amorphous SiO2 with 4.1 OH per nm², reaction O-[C4H12NSi]* + Hf(NMe2)4 → O-Hf(NMe2)3* + [C4H12NSi]NMe2 (Hf(NMe2)4 = tetrakis(dimethylamido)hafnium) at a full inhibitor layer of bis(dimethylamino)dimethylsilane (bound by SiMe2(NMe2)2 + H* → SiC4H12N* + C2H7N; 2.1 per nm²), less one molecule per cell,, 1.45 nm² cell
functional: HSE06-D3(BJ)//r²SCAN+rVV10
remark: not checked against measurements; one patch of a glass that a learned potential made; the reference layer relaxed to a lower form; the slab has a lower form
transition-state energy (relative to the separated reactants): 0.83 eV
activation barrier (from the adsorbed state): 1.74 eV
reaction energy (from the separated reactants to the adsorbed products): -0.81 eV
reaction energy (from the separated reactants to the separated products): -0.42 eV